Computed values

MnS (manganese sulfide) [P6₃mc], lattice fixed to that of MgS by DFT-r2SCAN → magnetization M 2.5 Bohr magnetons per atom
NiB₂O₄ (nickel metaborate) [C2/c], parallel (FM) spin order by DFT-HSE06 → magnetization M 0.3 Bohr magnetons per atom
KNdO₂ [R-3m], +1.5% biaxial (10-10) strain at constant perpendicular cell length by DFT-r2SCAN → magnetization M 0.8 Bohr magnetons per atom
Co4PtRh3 [R3m], at 5 GPa by DFT-PBEsol → magnetization M 0.9 Bohr magnetons per atom
TiCu₇ [Fm-3m] by DFT-PBEsol → magnetization M 0.1 Bohr magnetons per atom
Ti₃SnO [Pm-3m] by MS-B86bl → magnetization M 0.6 Bohr magnetons per atom
VAlO₃ [P6₃/mmc] by DFT-HSE06 → magnetization M 0.4 Bohr magnetons per atom
PtNi₄ [Immm] by DFT-r2SCAN → magnetization M 0.7 Bohr magnetons per atom
Ca₂MnO₃ [Immm] by DFT-PBEsol → magnetization M 0.0 Bohr magnetons per atom
MnB₄ (manganese tetraboride) [Immm], two-up, one-down spin sequence by DFT (LDA) → magnetization M 0.0 Bohr magnetons per atom
MnCu2Zn [P4/mmm], -1.5% biaxial strain in the (001) plane by BEEF-vdW → magnetization M 0.0 Bohr magnetons per atom
Na2ScTiO4 [P2/m] by DFT-r2SCAN → magnetization M 0.1 Bohr magnetons per atom